Q: What does r²SCAN+rVV10 give for a (100) slab in vacuum with 2 cation layers cleaved from bulk α-PbO₂-type SnO₂ (space group Pbcn) (Miller indices referred to a 4.7 × 5.7 × 5.2 Å cell, clean surface) (remark: not checked against measurements)?
A: The mean cation Bader charge in cation layer 1 (counted from the surface, mean of both faces) is 2.44 e.